Computed values

With MACE-MPA-0 (machine-learned potential), we obtain for TiVAs [#129] a lowest optical phonon at the zone centre (negative if imaginary) of 106.3 cm⁻¹.
Calculations on SrMnNiGe2 [#119] with DFT (PBEsol) yield a lowest optical phonon at the zone centre (negative if imaginary) of 86.56 cm⁻¹.
Calculations on Pt3Ni2Al [#65] with PET-OMat-S (machine-learned potential) yield a lowest optical phonon at the zone centre (negative if imaginary) of 57.16 cm⁻¹.
Calculations on CoPt4Ni4 [I4/mmm] with EAM (force field) yield a lowest optical phonon at the zone centre (negative if imaginary) of 81.35 cm⁻¹.
Calculations on Fe2CoPd3 [#123] with PET-OMat-S (machine-learned potential) yield a lowest optical phonon at the zone centre (negative if imaginary) of 78.94 cm⁻¹.
Calculations on Pt4Ni5 [#12] with EAM (force field) yield a lowest optical phonon at the zone centre (negative if imaginary) of 63.15 cm⁻¹.
Calculations on PdV2Te6 [#12] with rVV10 yield a lowest optical phonon at the zone centre (negative if imaginary) of 48.45 cm⁻¹.
Calculations on ordered Sb2SSe0.5Te1.5 [#8] with PET-OMAD-S+D3(BJ) (machine-learned potential) yield a lowest optical phonon at the zone centre (negative if imaginary) of 39.55 cm⁻¹.